First-principles data

| Formula | Case | Method | Remark | Infrared intensity (per cell, field normal to the surface) [km/mol] |
|---|---|---|---|---|
| otherwise H-covered Si(001)-2×1 | band of the bend of SiH bonded to Ge and two Si (2 modes per cell) at the reacting site after the step Si2H6(g) → Si2H5* + H* (at the two atoms of one dimer (bare Si and bare Ge)), 2.4 nm² cell | r²SCAN+rVV10 | not checked against measurements; this method's intensities are noisy on Si and Ge, and weak ones by twofold or more; the product may have lower forms | 0.5 |
| amorphous SiO2 with 4.1 OH per nm² | band of the O-H stretch of hydrogen-bonded OH bonded to Si (the highest in wavenumber of 3 such; one mode per cell) at the reacting site before the step O-H* + O-SiMe2(NMe2)* → (O)2SiMe2* + HNMe2 (earlier: SiMe2(NMe2)2 binds at O-H and loses NMe2 as HNMe2), 1.5 nm² cell | r²SCAN+rVV10 | not checked against measurements; one small patch, and a learned potential made the glass | 30 |
| (0001) surface of β-Si3N4 bearing 6.0 NH2 and 6.0 NH per square nanometer | band of the bend of NH bonded to two Si (one mode per cell) at the reacting site before the step N-MoF5* + N2H4 → N-MoF4(NHNH2)* + HF (earlier: MoF6 binds at N-H and loses F as HF; one surface proton had also moved), cell covering 1.5 square nanometres | PBEsol | not checked against measurements | 6.0 |
| hydroxylated monoclinic HfO2(-111), with 2.3 terminal OH and 2.3 bridging OH per nm² | band of the skeletal bend at Hf bonded to seven O (mixed with the symmetric Hf-O stretch of OH bonded to two Hf; skeletal bend at Hf bonded to two Cl and four O; 2 modes per cell) at the reacting site after the step O-HfCl3* + H2O → O-HfCl2(OH)* + HCl (earlier: HfCl4 binds at O-H and loses Cl as HCl), 1.3 nm² cell | r²SCAN+rVV10 | not checked against measurements; the product may have lower forms; less sure, as it couples to atoms that were held | 15 |
| hydroxylated α-Al2O3(0001), with 15.3 bridging OH per nm² | band of the bend of OH bonded to two Al (the highest in wavenumber of 3 such; 6 modes per cell) at the reacting site before the step O-H* + HfCl4 → O-HfCl3* + HCl, 1.4 nm² cell | PBEsol | not checked against measurements | 51 |
| Ge(001)(2×1)-H | band of the rock of GeH2 bonded to two Ge (one mode per cell) at the reacting site before the step H* + H* → H2(g) (with both atoms from the first of two neighbouring top atoms that aren't dimerised (GeH-H and GeH-H); each site atom also has an outer H), cell covering 2.6 square nanometres | rev-vdW-DF2 | not checked against measurements | 0.0 |